Simulation summary

NaLi3TiSe4 [P-43m] was studied in r²SCAN+SOC, where its hole-band spin splitting equals 0.00 meV, its valence-band linear Rashba/Dresselhaus spin-splitting coefficient equals 0.07 eV Å and its energy separation of the spin-split conduction bands equals 0.00 meV.
C₄H₄N₆S₂ [C2/c] was studied in r²SCAN+SOC, where its hole-band spin splitting equals 0.00 meV, its valence-band linear Rashba/Dresselhaus spin-splitting coefficient equals 0.00 eV Å, its energy separation of the spin-split conduction bands equals 0.00 meV and its spin-splitting strength α in the conduction band equals 0.00 eV Å.
KAsO3 [P212121] was studied in r²SCAN+SOC, where its hole-band spin splitting equals 0.00 meV and its energy separation of the spin-split conduction bands equals 0.00 meV.
Within r²SCAN+SOC, K3Pb2NbS6 [C2/m] is found to have a hole-band spin splitting of 0.00 meV, a valence-band linear Rashba/Dresselhaus spin-splitting coefficient of 0.00 eV Å, an energy separation of the spin-split conduction bands of 0.00 meV and a spin-splitting strength α in the conduction band of 0.00 eV Å.
Within r²SCAN+SOC, BiCl₃ [Pnma] is found to have a hole-band spin splitting of 0.00 meV, a valence-band linear Rashba/Dresselhaus spin-splitting coefficient of 0.00 eV Å, an energy separation of the spin-split conduction bands of 0.00 meV and a spin-splitting strength α in the conduction band of 0.00 eV Å.
Within r²SCAN+SOC, ordered Hg₀.₅Zn₀.₅Br₂ [I4₁/a] is found to have a hole-band spin splitting of 0.00 meV, a valence-band linear Rashba/Dresselhaus spin-splitting coefficient of 0.00 eV Å, an energy separation of the spin-split conduction bands of 0.00 meV and a spin-splitting strength α in the conduction band of 0.00 eV Å.
Np₃LiCs₂O₁₂ [R3̄m] was studied in r²SCAN+SOC, where its hole-band spin splitting equals 0.00 meV, its valence-band linear Rashba/Dresselhaus spin-splitting coefficient equals 0.00 eV Å, its energy separation of the spin-split conduction bands equals 0.00 meV and its spin-splitting strength α in the conduction band equals 0.00 eV Å.
Fr2(NO2)(NO3) [Ima2] was studied in r²SCAN+SOC, where its hole-band spin splitting equals 1 meV and its energy separation of the spin-split conduction bands equals 1 meV.
Within r²SCAN+SOC, CuK₂Sb [Cmcm] is found to have a hole-band spin splitting of 0.00 meV, a valence-band linear Rashba/Dresselhaus spin-splitting coefficient of 0.00 eV Å, an energy separation of the spin-split conduction bands of 0.00 meV and a spin-splitting strength α in the conduction band of 0.00 eV Å.
Within r²SCAN+SOC, AlGaMgO₄ [P4₁22] is found to have a hole-band spin splitting of 0.00 meV and an energy separation of the spin-split conduction bands of 0.00 meV.
Within r²SCAN+SOC, HgLiPO₄ [P4̄2₁m] is found to have a hole-band spin splitting of 39 meV, a valence-band linear Rashba/Dresselhaus spin-splitting coefficient of 0.55 eV Å and an energy separation of the spin-split conduction bands of 0.00 meV.
Within r²SCAN+SOC, magnesiotaaffeite-2N'2S (Al₈BeMg₃O₁₆) is found to have a hole-band spin splitting of 0.00 meV and an energy separation of the spin-split conduction bands of 0.00 meV.
AcYRb₂O₄ [P2/m] was studied in r²SCAN+SOC, where its hole-band spin splitting equals 0.00 meV, its valence-band linear Rashba/Dresselhaus spin-splitting coefficient equals 0.00 eV Å, its energy separation of the spin-split conduction bands equals 0.00 meV and its spin-splitting strength α in the conduction band equals 0.00 eV Å.
Within r²SCAN+SOC, TlThF5 [P21/c] is found to have a hole-band spin splitting of 0.00 meV, a valence-band linear Rashba/Dresselhaus spin-splitting coefficient of 0.00 eV Å, an energy separation of the spin-split conduction bands of 0.00 meV and a spin-splitting strength α in the conduction band of 0.00 eV Å.
Within r²SCAN+SOC, Zn2Pt3O8 [C2/m] is found to have a hole-band spin splitting of 0.00 meV, a valence-band linear Rashba/Dresselhaus spin-splitting coefficient of 0.00 eV Å, an energy separation of the spin-split conduction bands of 0.00 meV and a spin-splitting strength α in the conduction band of 0.00 eV Å.
C₁₃H₁₃F₃N₂O₂ [P1̄] was studied in r²SCAN+SOC, where its hole-band spin splitting equals 0.00 meV, its valence-band linear Rashba/Dresselhaus spin-splitting coefficient equals 0.00 eV Å, its energy separation of the spin-split conduction bands equals 0.00 meV and its spin-splitting strength α in the conduction band equals 0.00 eV Å.
Within r²SCAN+SOC, ScCdLiBr₆ [P3̄1c] is found to have a hole-band spin splitting of 0.00 meV, a valence-band linear Rashba/Dresselhaus spin-splitting coefficient of 0.00 eV Å, an energy separation of the spin-split conduction bands of 0.00 meV and a spin-splitting strength α in the conduction band of 0.00 eV Å.
Within r²SCAN+SOC, Cd3(BO3)2 [P-1] is found to have a hole-band spin splitting of 0.00 meV, a valence-band linear Rashba/Dresselhaus spin-splitting coefficient of 0.00 eV Å, an energy separation of the spin-split conduction bands of 0.00 meV and a spin-splitting strength α in the conduction band of 0.00 eV Å.
C14H19NO2 [P21] was studied in r²SCAN+SOC, where its hole-band spin splitting equals 0.00 meV and its energy separation of the spin-split conduction bands equals 0.00 meV.
Within r²SCAN+SOC, Fr2YbI4 [I4/mmm] is found to have a hole-band spin splitting of 0.00 meV, a valence-band linear Rashba/Dresselhaus spin-splitting coefficient of 0.00 eV Å, an energy separation of the spin-split conduction bands of 0.00 meV and a spin-splitting strength α in the conduction band of 0.00 eV Å.
Within r²SCAN+SOC, ordered Mg₀.₅Hg₀.₅Te [C2/c] is found to have a hole-band spin splitting of 0.00 meV, a valence-band linear Rashba/Dresselhaus spin-splitting coefficient of 0.00 eV Å, an energy separation of the spin-split conduction bands of 0.00 meV and a spin-splitting strength α in the conduction band of 0.00 eV Å.
Within r²SCAN+SOC, Rh₂HgSe₄ [Fd3̄m] is found to have a hole-band spin splitting of 0.00 meV, a valence-band linear Rashba/Dresselhaus spin-splitting coefficient of 0.00 eV Å, an energy separation of the spin-split conduction bands of 0.00 meV and a spin-splitting strength α in the conduction band of 0.00 eV Å.
C₁₁H₁₄N₂O₂ [C2/c] was studied in r²SCAN+SOC, where its hole-band spin splitting equals 0.00 meV, its valence-band linear Rashba/Dresselhaus spin-splitting coefficient equals 0.00 eV Å, its energy separation of the spin-split conduction bands equals 0.00 meV and its spin-splitting strength α in the conduction band equals 0.00 eV Å.
C7H7BrN2S [P-1] was studied in r²SCAN+SOC, where its hole-band spin splitting equals 0.00 meV, its valence-band linear Rashba/Dresselhaus spin-splitting coefficient equals 0.00 eV Å, its energy separation of the spin-split conduction bands equals 0.00 meV and its spin-splitting strength α in the conduction band equals 0.00 eV Å.
Within r²SCAN+SOC, MgPb₂SrCl₈ [P2/m] is found to have a hole-band spin splitting of 0.00 meV, a valence-band linear Rashba/Dresselhaus spin-splitting coefficient of 0.00 eV Å, an energy separation of the spin-split conduction bands of 0.00 meV and a spin-splitting strength α in the conduction band of 0.00 eV Å.
Within r²SCAN+SOC, RhZnNaF₆ [P3̄1c] is found to have a hole-band spin splitting of 0.00 meV, a valence-band linear Rashba/Dresselhaus spin-splitting coefficient of 0.00 eV Å, an energy separation of the spin-split conduction bands of 0.00 meV and a spin-splitting strength α in the conduction band of 0.00 eV Å.
SrGeO₃ [P2₁2₁2₁] was studied in r²SCAN+SOC, where its hole-band spin splitting equals 0.00 meV and its energy separation of the spin-split conduction bands equals 0.00 meV.
Within r²SCAN+SOC, HgCu₂GeTeS₃ [Cm] is found to have a hole-band spin splitting of 75 meV, a valence-band linear Rashba/Dresselhaus spin-splitting coefficient of 1.8 eV Å, an energy separation of the spin-split conduction bands of 28 meV and a spin-splitting strength α in the conduction band of 1.2 eV Å.
RhPTe [P21/c] was studied in r²SCAN+SOC, where its hole-band spin splitting equals 0.00 meV, its valence-band linear Rashba/Dresselhaus spin-splitting coefficient equals 0.00 eV Å, its energy separation of the spin-split conduction bands equals 0.00 meV and its spin-splitting strength α in the conduction band equals 0.00 eV Å.
Within r²SCAN+SOC, ordered K₀.₇₅Na₀.₂₅Te [Immm] is found to have a hole-band spin splitting of 0.00 meV, a valence-band linear Rashba/Dresselhaus spin-splitting coefficient of 0.00 eV Å, an energy separation of the spin-split conduction bands of 0.00 meV and a spin-splitting strength α in the conduction band of 0.00 eV Å.
PdPbP₂O₇ [Pnma] was studied in r²SCAN+SOC, where its hole-band spin splitting equals 0.00 meV, its valence-band linear Rashba/Dresselhaus spin-splitting coefficient equals 0.00 eV Å, its energy separation of the spin-split conduction bands equals 0.00 meV and its spin-splitting strength α in the conduction band equals 0.00 eV Å.
Within r²SCAN+SOC, NbBa₂O₃N [Cmcm] is found to have a hole-band spin splitting of 0.00 meV, a valence-band linear Rashba/Dresselhaus spin-splitting coefficient of 0.00 eV Å, an energy separation of the spin-split conduction bands of 0.00 meV and a spin-splitting strength α in the conduction band of 0.00 eV Å.